Calculated properties

Within ωB97X-D3(BJ), the gas-phase reaction TaI₅ + CH₃SH → Ta(CH₃S)I₄ + HI is found to have a length of the reacting Ta–I bond in the first reactant of 2.61 Å, a MBO of the reacting Ta–I bond in reactant 1 of 1.26, an atomic charge of Ta in the first reactant from Hirshfeld population analysis of 0.34 e, a H–S bond length (reacting bond, second reactant) of 1.34 Å and a MBO(H–S) for the reacting bond in the second reactant of 0.98.

the gas-phase ligand exchange Ta((CH3)3CN)(N(CH3)2)3 + SiH2I2 → Ta((CH3)3CN)(N(CH3)2)2I + SiH2IN(CH3)2 was studied in ωB97X-D3(BJ), where its interatomic distance R(Ta-I) of the newly created bond in the first product equals 2.68 Å, its Mayer bond index for the Ta-I bond formed in the first product equals 1.00, its Hirshfeld charge q(Ta) in the first product equals 0.58 e, its distance between the newly bonded Si and N atoms in the second product equals 1.70 Å, its Mayer bond order (MBO) of the newly formed Si–N bond in the second product equals 1.20 and its Hirshfeld charge on Si in the second product equals 0.32 e.